{"compound": "Mo₂WZrS₈", "space_group": "P6̄m2", "system": "Fe dopant on a Mo site (FeMo), on 1 of 6 sublattice sites", "method": "rVV10", "N(E) within ~0.4 eV of EF [states/eV per atom]": 0.274, "spin polarization P close to the Fermi level [%]": 26.35, "total spin moment ms of the cell [μ_B]": 1.937, "largest single-site spin moment (m_max) [μ_B]": 1.256}
{"compound": "Sn₄Rh₆La", "space_group": "P6̄m2", "system": "Pt dopant on a Rh site (PtRh) (12-fold site), on 1 of 18 sublattice sites", "method": "DFT-PBEsol", "N(E) within ~0.4 eV of EF [states/eV per atom]": 0.480}